Computed values

DFT-r2SCAN run on S-doped GaAlAs2 (P-4m2, 1.4×10²¹ cm⁻³, 6.25% of As sites substituted), ordered alloy, periodic array of neutral dopants, at the undoped r2SCAN lattice, site symmetry mm2 (remark: not checked against measurements) finished: mean nearest-neighbour distance of sulfur = 2.469 Å, shortest S nearest-neighbor distance = 2.394 Å, maximum nearest-neighbor (NN) distance d_max of S = 2.544 Å, shift of S away from its nominal lattice site = 0.04 Å, mean radius R1 of the replaced atom's first coordination shell in the dopant-free host = 2.457 Å
DFT-r2SCAN run on S-substituted InN (P63mc, N-site dopant fraction 2.78%, dopant density 8.9×10²⁰ cm⁻³), periodically repeated neutral impurity with 3m point symmetry, at the pure host's r2SCAN lattice constants (remark: not checked against measurements) finished: mean nearest-neighbour distance of sulfur = 2.484 Å, shortest S nearest-neighbor distance = 2.476 Å, maximum nearest-neighbor (NN) distance d_max of S = 2.510 Å, shift of S away from its nominal lattice site = 0.04 Å, mean radius R1 of the replaced atom's first coordination shell in the dopant-free host = 2.163 Å